bare ZrN(100), ordered monolayer of the amine C8H19N (R-NH2 → RNH2*, R = octyl), 3.18 molecules per nm², 1 per cell by rev-vdW-DF2 (remark: this kind of calculation missed its lab check; such tilts were far too large) → chain tilt with respect to the substrate normal 56 deg
clean Rh(111), ordered monolayer of the carboxylic acid C13H23F3O2 (R-COOH → RCOO* + ½ H2, R = 12,12,12-trifluorododecyl), areal density 3.22 nm⁻², 1-molecule supercell by rev-vdW-DF2 (remark: this kind of calculation missed its lab check; such tilts were far too large) → chain tilt with respect to the substrate normal 54 deg
clean Al(111), ordered monolayer of the sulfonic acid C8H18O3S (R-SO3H → RSO3* + ½ H2, R = octyl), areal density 4.84 nm⁻², 1-molecule supercell by rev-vdW-DF2 (remark: this kind of calculation missed its lab check; such tilts were far too large) → chain tilt with respect to the substrate normal 35 deg